Formula & Space group & Theory & Remark & Mixing energy relative to V2W and Cr2W in the I4/mmm structure [meV atom⁻¹] \\
\hline
V3CrW2 & Amm2 & LAK & doubtful: it includes the strain energy of another functional's geometry & -24.29 \\
VCr3W2 & Amm2 & LAK & doubtful: it includes the strain energy of another functional's geometry & -40.78 \\